- Hf5TaC6 (C2/m), (010) surface, 14.6 Å film: HSEsol (remark: doubtful: it includes the strain energy of another functional's geometry) γ_surf 3.99 J/m^2